Calculated properties

Task: estimate the PET-OMAD-S+D3(BJ) (machine-learned potential) result for Cd2MgS6Zn3 (space group P3m1, #156) (under biaxial strain of +1% in the (11-20) plane).
Answer: volume 21.1 Å³ per atom

Q: What does PET-OMat-S (machine-learned potential) give for Co4NiRuTi2 (space group R-3m, #166)?
A: The volume is 12.5 Å³ per atom.